According to PET-OMat-S (machine-learned potential), the BaRhCu₂ (11-20) surface [#160] (6.4-Å-thick slab) has a specific surface energy of 0.88 J m-2.
At the DFT (PBEsol) level, the Hf₆VAs₂ (10-10) surface [#189] (6.4-Å-thick slab) shows a specific surface energy of 1.78 J m-2.
According to PET-MAD-S 1.6 (machine-learned potential), the Zr₂Ti₂BiSb (100) surface [#107] (4.0-Å-thick slab) has a specific surface energy of 1.57 J m-2.
At the DFT (PBEsol) level, the CoCrP₂ (001) surface [#11] (5.8-Å-thick slab) shows a specific surface energy of 2.22 J m-2.
At the HISS level, the SrSiV₂O₈ (10-10) surface [#147] (9.2-Å-thick slab) (remark: doubtful: it includes the strain energy of another functional's geometry) shows a specific surface energy of 0.71 J m-2.
At the HISS level, the FeBi₂F₈ (100) surface [#12] (9.3-Å-thick slab) (remark: doubtful: it includes the strain energy of another functional's geometry) shows a specific surface energy of 0.82 J m-2.
According to PET-MAD-S 1.6 (machine-learned potential), the (110) surface of ScZrInGa [P4mm] (6.5 Å film) has a specific surface energy of 1.32 J m-2.
At the PET-OMAD-S (machine-learned potential) level, the Ruddlesden-Popper Ba₂ZrO₄ (100) surface [#139] (8.3-Å-thick slab) shows a specific surface energy of 0.88 J m-2.
According to HSE06 hybrid DFT, the BaPd₂Ga (10-10) surface [#194] (7.6-Å-thick slab) (remark: doubtful: it includes the strain energy of another functional's geometry) has a specific surface energy of 0.96 J m-2.
At the MS1 level, the PdAu (100) surface [#51] (7.0-Å-thick slab) (remark: doubtful: it includes the strain energy of another functional's geometry) shows a specific surface energy of 1.15 J m-2.
According to r2SCAN meta-GGA, the Ni₃Ge (100) surface [#139] (3.6-Å-thick slab) has a specific surface energy of 2.05 J m-2.
At the DFT (PBEsol) level, the gallium orthotantalate (100) surface [#109] (9.8-Å-thick slab) shows a specific surface energy of 1.08 J m-2.
According to BLYP, the Mn₂Pd₃ (001) surface [#139] (15.5-Å-thick slab) (remark: not the ground state; doubtful: it includes the strain energy of another functional's geometry) has a specific surface energy of 0.85 J m-2.
At the MACE-MPA-0 (machine-learned potential) level, the (100) surface of SrNi2P2 [I4/mmm] (11.7 Å film) shows a specific surface energy of 1.02 J m-2.
According to r²SCAN+D3(BJ)-ATM, the (11-20) surface of Y4SnC2Bi [P-6m2] (3.6 Å film) (remark: doubtful: it includes the strain energy of another functional's geometry) has a specific surface energy of 1.04 J m-2.
At the DFT (PBEsol) level, the (10-10) surface of MgLaPd [P-62m] (13.2 Å film) shows a specific surface energy of 1.09 J m-2.
At the HISS level, the (10-10) surface of Sc3IrGa5 [P-62m] (22.8 Å film) (remark: doubtful: it includes the strain energy of another functional's geometry) shows a specific surface energy of 1.72 J m-2.
According to r2SCAN meta-GGA, the Pd₂Au₂Bi (100) surface [#127] (3.6-Å-thick slab) has a specific surface energy of 1.15 J m-2.
According to MACE-MPA-0 (machine-learned potential), the Ca₆GaAl (100) surface [#139] (13.1-Å-thick slab) has a specific surface energy of 0.52 J m-2.
According to SevenNet-0 (machine-learned potential), the In₄PAs₃ (010) surface [#8] (10.7-Å-thick slab) has a specific surface energy of 0.42 J m-2.
According to MS-PBEl, the AgAl (001) surface [#227] (8.0-Å-thick slab) (remark: doubtful: it includes the strain energy of another functional's geometry) has a specific surface energy of 1.11 J m-2.
According to r2SCAN meta-GGA, the rock-salt cerium monoantimonide (001) surface (12.5-Å-thick slab) has a specific surface energy of 0.57 J m-2.
At the PET-OMAD-S+D3(BJ) (machine-learned potential) level, the Cd₂SSe (110) surface [#122] (8.4-Å-thick slab) shows a specific surface energy of 0.60 J m-2.
According to GAM, the Hf₅RhSb₂ (101) surface [#140] (12.2-Å-thick slab) (remark: doubtful: it includes the strain energy of another functional's geometry) has a specific surface energy of 1.85 J m-2.